* Hg3Se2Te (No. 9), Cl on the Te site, site fraction 1/6: DFT-PBEsol substitution energy -0.31 eV
* ScPdGa4 (P21/m), Pb substituting for Ga (10-fold site), 1 in 16: WC (remark: doubtful: it includes the strain energy of another functional's geometry) substitution energy 0.84 eV
* Pd2Ge (No. 157), Sn on the Pd site (11-fold site), site fraction 1/18: AM05 (remark: doubtful: it includes the strain energy of another functional's geometry) substitution energy 1.31 eV
* In2Ga3Sb5 (No. 22), Ge on the Ga site (site 2 of 2), site fraction 1/9: DFT-PBEsol substitution energy 0.94 eV
* NiSi2 (No. 225), Rh on the Si site, site fraction 1/32: DFT-r2SCAN (remark: doubtful) substitution energy -1.43 eV
* Ag4CdGe2S7 (Cc), Pb substituting for Ge (site 2 of 2), 1 in 4: DFT (LDA) (remark: doubtful: it includes the strain energy of another functional's geometry) substitution energy 0.96 eV
* cubic CsK2Sb, Rb on the Cs site, site fraction 1/8: PET-MAD-S 1.6 (machine-learned potential) substitution energy 0.07 eV
* CaIrO3 (No. 182), Sb on the Ir site, site fraction 1/6: DFT-PBEsol substitution energy -1.66 eV
* cubic BaSnO3 (Pm-3m), Zn substituting for Sn, 1 in 8: PET-OMat-S (machine-learned potential) substitution energy 3.90 eV
* Hf2Ni3Cu4 (C2/m), Zr substituting for Hf, 1 in 8: DFT-r2SCAN substitution energy 0.06 eV
* BaPt4Ge12 (No. 204), Cu on the Pt site, site fraction 1/8: DFT-PBEsol substitution energy 1.52 eV
* TaNb5C6 (No. 164), S on the C site (site 3 of 3), site fraction 1/24: DFT-HSE06 (remark: doubtful: it includes the strain energy of another functional's geometry) substitution energy 0.49 eV
* IrBiSe (No. 198), Te on the Bi site, site fraction 1/8: r2SCAN+rVV10 (remark: doubtful) substitution energy 0.20 eV
* Nb3Au2 (No. 139), Sn on the Au site, site fraction 1/10: DFT-r2SCAN substitution energy 0.44 eV
* PdNiGe (No. 129), Sb on the Pd site, site fraction 1/8: DFT-HSE06 substitution energy 3.66 eV
* Sc6Ga2N (Fm-3m), Zn substituting for Ga, 1 in 8: PET-MAD-S 1.6 (machine-learned potential) substitution energy 0.92 eV